{"formula": "SrIr2GaSn", "sg": "P4/nmm", "xc": "r2SCAN", "modulus of rigidity [GPa]": 31.9, "E [GPa]": 87.9, "transverse contraction ratio": 0.38, "mass density [g/cm3]": 10.6, "K [GPa]": 119, "Ranganathan–Ostoja-Starzewski anisotropy index": 0.32}
{"formula": "Ag2HgGeTe4", "sg": "I-42m", "xc": "r2SCAN+rVV10", "modulus of rigidity [GPa]": 13.1, "E [GPa]": 36.0, "transverse contraction ratio": 0.37, "mass density [g/cm3]": 6.56, "K [GPa]": 45.6, "Ranganathan–Ostoja-Starzewski anisotropy index": 0.99}